crystal	space group	functional	V/N [Å³ per atom]
Ti₂P₂TeSe	#44	PET-OMat-S (machine-learned potential)	18